Simulation summary

## Mg2TiVIr2Zn2 (P-4m2)
DFT-PBEsol results
C33: 191.1 GPa
C44: 75.45 GPa
isotropic Poisson ratio (VRH): 0.357
longitudinal wave speed c_L in a polycrystal: 4.826 km s⁻¹
speed of sound (shear waves, polycrystal): 2.275 km s⁻¹
Debye temperature (elastic): 312.6 K

## TaVSi (P4/nmm, No. 129)
DFT-r2SCAN results
C33: 434.9 GPa
C44: 126.2 GPa
isotropic Poisson ratio (VRH): 0.364

## HfTaGe (I4/mmm, No. 139)
DFT-HSE06 results
C33: 328.8 GPa
C44: 90.12 GPa
isotropic Poisson ratio (VRH): 0.297

## Hf5CoZn4 (P4/mmm, No. 123)
DFT-r2SCAN results
C33: 161.1 GPa
C44: 25.48 GPa
isotropic Poisson ratio (VRH): 0.379
longitudinal wave speed c_L in a polycrystal: 3.916 km s⁻¹
speed of sound (shear waves, polycrystal): 1.729 km s⁻¹
Debye temperature (elastic): 225.2 K